Calculated properties

r2SCAN meta-GGA gives an O atom (bonded to 2 Ga and 1 Zn; to 2 Ga and 2 Zn without the defect; 3.35 Å from the defect) at an O vacancy (charge +2; the missing O was bonded to 1 In, 1 Ga and 2 Zn; nearest metals Zn at 1.9 Å, Ga at 2.4 Å, Zn at 2.5 Å, In at 2.6 Å and Ga at 3.4 Å) in amorphous InGaZnO4 (remark: such values missed their lab check; a learned potential made the glass; includes a lasting rearrangement of the glass) a quadrupole coupling C_Q of ¹⁷O of -5.07 MHz and a field-gradient asymmetry η of 0.88.